Simulation summary

According to r2SCAN, Au substituted at the W position in non-crystalline Ni$_{55}$W$_{45}$ (average over sites) (remark: a learned potential made the glass) has a Bader charge on the Au atom of -0.86 e, a QTAIM atomic volume of Au of 18.5 Å3, a magnetic moment on Au of 0 μ_B and a NN distance around Au of 2.58 Å. At the r2SCAN level, an added Au atom in ZrC in Fm$\bar{3}$m (on a C site, having kicked out the C atom) shows a Bader charge on Au of -1.03 e, a magnetic moment on the Au atom of 0 μ_B, a defect relaxation volume of 28.7 Å3, a d$_{min}$(Au-Zr) of 2.60 Å and a d$_{min}$(Au-C) of 2.67 Å. According to r2SCAN, an added Au atom in HfN in Fm-3m (having taken the site of one N, which it pushed off) has a Bader charge on Au of -1.34 e, a magnetic moment on the Au atom of 0 μ_B, a defect relaxation volume of 29.8 Å3, a d$_{min}$(Au-N) of 2.05 Å and a d$_{min}$(Au-Hf) of 2.45 Å. According to r2SCAN, an extra Au atom in hydrogenated amorphous silicon carbonitride (SiCN:H) with 39% H (charge -1, mean over cells' lowest sites) (remark: the glass is a bond-switching model) has a Bader charge on the Au atom of -0.53 e and a total magnetic moment of 0.0 μ_B. At the r2SCAN level, Au migration by the vacancy mechanism in NbC in Fm-3m (on C's site, paired with a vacancy of C) shows a net atomic charge of Au from Bader analysis, lowest-energy state of -0.99 e, a local magnetic moment on Au in the most stable configuration of 0 μ_B, a relaxation volume Ω$_{rel}$ of the lowest-energy state of 15.8 Å3, a shortest Au-Nb distance in the lowest-energy state of 2.52 Å and a shortest Au-C distance in the lowest-energy state of 3.17 Å. At the r2SCAN level, Au substituting for Si (Au$_\text{Si}$) in ZrSi$_{2}$ in Cmcm (most stable of the symmetry-inequivalent sites) shows a Bader charge on Au of -1.08 e, a magnetic moment on the Au atom of 0 μ_B, a defect relaxation volume of 3.6 Å3, a d$_{min}$(Au-Si) of 2.59 Å and a d$_{min}$(Au-Zr) of 2.91 Å.